First-principles data

HSE06 hybrid DFT gives tungsten replacing hafnium paired with yttrium replacing zirconium (WHf–YZr) in HfZrO4 (No. 7) (an ordered alloy) a net spin moment at charge +1 of 0 Bohr magnetons, a net spin moment at charge 0 of 1 Bohr magnetons, a net spin moment at charge -1 of 2 Bohr magnetons, a net spin moment at charge -2 of 3 Bohr magnetons and a net spin moment at charge -3 of 2 Bohr magnetons.
HSE06 hybrid DFT predicts that cadmium replacing gallium paired with the gallium vacancy (CdGa–VGa) in zinc-blende GaP (No. 216) (remark: Cd_Ga–v_Ga(0) can rearrange into a lower defect; the host may rearrange around Cd_Ga–v_Ga(0); Cd_Ga–v_Ga can rearrange into a lower defect) has a net spin moment at charge 0 of 0 Bohr magnetons.
HSE06 hybrid DFT predicts that the zinc vacancy paired with interstitial hydrogen (V_Zn–H_i) in zinc-blende ZnS (No. 216) has a net spin moment at charge -1 of 0 Bohr magnetons.
HSE06 hybrid DFT gives carbon replacing oxygen paired with the oxygen vacancy (CO–VO) in c-In2O3 a net spin moment at charge 0 of 0 Bohr magnetons.